Computed values

RPBE//rev-vdW-DF2 run on loss of one I atom from adsorbed CH3CH2I to the Ru(0001) surface, leaving C2H5* and I*, at an oxygen precoverage of 9.8 atoms per nm², surface cell area 1.02 nm² (remark: a structure isn't fully relaxed; any barrier to entering the layer is left out) finished: ETS relative to the gas-phase reactant = 0.62 eV